{"compound": "wurtzite AlN", "space_group": "P6_3mc, no. 186", "system": "C_N-Mg_Al, charge 0, spin 1, about Cs symmetry, nucleus: Al with 3 N at 1.85 to 1.88 Å and 1 C at 2.01 Å, 2.01 Å from the atom with the most spin, mean of 2 alike", "method": "r2SCAN on HSE06 geometries", "remark": "the ground state is unsure", "quadrupole coupling eQVzz/h of ²⁷Al [MHz]": 8.29, "net spin on the atom (in its Voronoi cell) [electrons]": 0.052}
{"compound": "alpha-Al2O3", "system": "Tc_Al defect, charge +1, spin 3/2, about C3 symmetry, nucleus: Al with 6 O at 1.85 to 1.97 Å, 3.3 Å from the atom with the most spin, mean of 3 alike", "method": "PBEsol on HSE06 geometries", "quadrupole coupling eQVzz/h of ²⁷Al [MHz]": 1.45, "net spin on the atom (in its Voronoi cell) [electrons]": 0.006}